Task: estimate the optB88-vdW//r2SCAN+rVV10 result for the reaction O-H* + MoO2Cl2 → O-MoOCl2(OH)* on amorphous Ta2O5 with 4.7 OH per nm² (1.27 nm² cell) (remark: r2SCAN+rVV10 missed its lab check on barriers; a lower path may exist; a proton moves first, over the path's highest saddle; one patch of a glass that a learned potential made; other bonds change too; the slab has a lower form).
Answer: transition-state energy (relative to the separated reactants, after a proton's move) -1.54 eV

Task: estimate the r2SCAN+rVV10 result for SiF3/Cu(111), clean surface (coverage 1.14 per nm², intact).
Answer: Bader net charge on the adsorbed molecule or its fragments -0.12 e, work function shift upon adsorption 0.66 eV and size of the Hirshfeld-partitioned spin moment on the adsorbed species 0.00 μ_B

Task: estimate the r2SCAN result for the Cl–C complex (Cl(i)–C(Si)) in Si (charge -1, Cs but nearly C3v symmetry, local vibrational mode: the 2nd highest of 3).
Answer: Δω_harm (¹²C→¹³C at defect C) -22.4 1/cm and harmonic frequency shift on substituting ³⁰Si for ²⁸Si at a neighboring site 1.90 Å from the defect C atom -3.1 1/cm

Q: What does r2SCAN ΔSCF on HSE06 geometries give for the mean line of the regular Si atoms inside the amorphous SiO2 in a stack of SiO2-covered Si3N4 (model 2) (remark: one small model of the interface; the frozen core made Si's shifts 12% too large in test molecules; includes this model's interface dipole)?
A: The ΔEB(Si 2p) referenced to the average line position inside the a-Si3N4 layer is 1.95 eV.

Task: estimate the transition-state theory with Eckart tunneling on PW6B95-D3(BJ)//ωB97X-D3(BJ) result for the exchange reaction SiBr4(g) + Al(CH3)3(g) → SiBr3CH3(g) + Al(CH3)2Br(g) (remark: not checked against measurements).
Answer: log10 of the bimolecular rate constant in cm³/(molecule·s) at 100 °C (high-pressure limit) -25.0, log10 of the bimolecular rate constant in cm³/(molecule·s) at 200 °C (high-pressure limit) -22.9, log10 of the bimolecular rate constant in cm³/(molecule·s) at 300 °C (high-pressure limit) -21.4 and log10 of the bimolecular rate constant in cm³/(molecule·s) at 400 °C (high-pressure limit) -20.4

Q: What does r2SCAN+rVV10//rev-vdW-DF2 give for the reaction Mo((CH3)3CN)2(N(CH3)2)2(NH)* + H* → Mo((CH3)3CN)2(N(CH3)2)(NH)* + HN(CH3)2* on Mo/N-terminated β-Mo2N(001) (remark: the same calculation in rev-vdW-DF2 missed its lab check)?
A: The activation energy relative to the separately adsorbed reactants is 1.84 eV.

Task: estimate the HSE06+rVV10 on r2SCAN+rVV10 geometries result for Cd single atom on free-standing graphene with a V_C defect whose 3 nearest-neighbour atoms are substituted by N (remark: not checked against measurements).
Answer: permeation barrier across the sheet, referenced to the landing site 4.77 eV

Task: estimate the rev-vdW-DF2//r2SCAN+rVV10 result for the reaction O-H* + Ru(EtCp)(dmpd) → O-Ru(dmpd)* + EtCpH (Ru(EtCp)(dmpd) = (2,4-dimethylpentadienyl)(ethylcyclopentadienyl)ruthenium) on methylated a-SiO2 (SiOCH model) with 2.8 Si-CH3 and 1.4 OH per nm² (1.45 nm² cell) (remark: r2SCAN+rVV10 missed its lab check on barriers; one patch of a glass that a learned potential made; the slab may have a lower form).
Answer: activation energy from the adsorbed state 1.66 eV and transition-state energy referenced to the reactants at infinite separation 0.84 eV